Simulation summary

Crystal  Space group  System  Method  Remark  Result  experiment
NbMo4  R-3m  -  DFT (PBEsol)  -  lowest q = 0 optical phonon frequency ν_opt (minus sign if imaginary) 205.2 cm⁻¹  -
InB2N2P  P3m1  -  r²SCAN+D3(BJ)-ATM  -  cell volume per atom 12.4 Å3/atom  -
PdAuCuIn  Pmmm  -  hybrid DFT (HSE06)  doubtful: it includes the strain energy of another functional's geometry  E_form -0.38 eV per atom  -
PbF2  Fm-3m  -  PET-OMAD-S (machine-learned potential)  -  Hill shear modulus 19.09 GPa; polycrystalline Young's modulus (Hill) 52.33 GPa; elastic stiffness c11 95.67 GPa; elastic stiffness c12 53.63 GPa; elastic stiffness c44 17.90 GPa; highest zone-center phonon frequency of the computed cell 308.6 cm⁻¹  shear modulus 22.7 GPa (β), Young's modulus 60.6 GPa (β), C11 88.8 GPa (fluorite, single crystal), C12 47.2 GPa (fluorite, single crystal), C44 24.54 GPa (fluorite, single crystal)
ZnBiS2I  C2/m  -  DFT (PBEsol)  -  lowest q = 0 optical phonon frequency ν_opt (minus sign if imaginary) -66.48 cm⁻¹; ⟨ε_∞⟩ 10.96; polarization-averaged long-wavelength refractive index 3.311  -
RbKI2O6  Pm  -  hybrid DFT (HSE06)  -  theoretical VBM–CBM gap 3.97 eV  -
Mn3ZnS2Te2  Pm  -  DFT (PBEsol)  -  cell volume per atom 22.9 Å3/atom  -
ThTlInF6  P-6  +1.5% (0001) biaxial strain  hybrid DFT (HSE06)  without LO-TO splitting  highest phonon wavenumber at q = 0 (without LO–TO splitting) 437 cm⁻¹  -